formula & symmetry & functional & remark & result \\
\hline
ScMgH4 & P4/mmm & r²SCAN+rVV10 & - & formation energy per atom -0.47 eV per atom \\
SrAu2Al2 & #129 & r²SCAN, from the optical spectrum & - & Drude plasma frequency 4.98 eV \\
NaTi2CO2 & P-3m1 & DFT-r2SCAN & - & ρ 4.35 g cm⁻³; signed distance to the hull of all other phases (positive above) -34 meV/atom; cohesive energy per atom 6.15 eV per atom; density of states at the Fermi level 0.21 per eV per atom \\
LiYbSb & #62 & DFT-r2SCAN & - & cell volume per atom 23.7 A^3/atom \\
SrMg6Cd2 & #123 & isotropic Eliashberg theory in r²SCAN & - & isotropic Eliashberg Tc (r2SCAN) 0.0 K \\
LiHg2InTe4 & #121 & r²SCAN+rVV10 & without LO-TO splitting & ω_max(Γ) 325 cm-1 \\
YNiIn2 & Cmcm & DFT-r2SCAN & - & formation energy per atom -0.54 eV per atom \\
CsK2OI & #123 & r²SCAN+rVV10 & - & net magnetization 0.00 μB/atom \\